Within DFT-r2SCAN, SrGaH₅ (Pnma) is found to have a hole effective mass along the b axis of 2.0 m_e, a m*h,∥c of 11 m_e and a hole effective mass along [100] of 13 m_e.
Y₂Cu₂GeSi (P6̄m2) was studied in DFT-r2SCAN, where its heat of formation equals -0.75 eV atom⁻¹.
Within r²SCAN+rVV10, TaSe₂ (Fmm2) is found to have an a-axis electron effective mass of 1.1 m_e, an electron effective mass along c of 1.8 m_e and a b-axis electron effective mass of 4.0 m_e.
Within DFT-r2SCAN, La3Au2Sn4 (C2/m) is found to have a shear modulus of elasticity of 32.9 GPa, a modulus of elasticity of 84.6 GPa, a Poisson ratio of 0.29, a theoretical density of 8.41 g/cm^3, a modulus of hydrostatic compression of 61.6 GPa and an AU of 0.98.
β-Cd₃TeO₆ was studied in DFT-r2SCAN, where its energy above hull (E_hull) equals 0.0 meV per atom, its cohesive energy per atom equals 3.57 eV atom⁻¹, its theoretical density equals 6.88 g/cm^3 and its ΔEf with SOC equals -1.306 eV atom⁻¹.
Within DFT-r2SCAN, La₂Ir₃PtP₄ (P4̄m2) is found to have a nearest-neighbour bond length d(Ir–P) of 2.37 Å, a nearest-neighbour bond length d(Pt–P) of 2.52 Å and a nearest-neighbour bond length d(La–P) of 3.15 Å.
C4H18B10N2 (C2/c) was studied in DFT-HSE06, where its computed E_gap equals 3.91 eV.
Na₃LaS₃ (R3̄) was studied in r²SCAN+rVV10, where its nearest-neighbour bond length d(Na–S) equals 2.71 Å and its nearest-neighbour bond length d(La–S) equals 2.89 Å.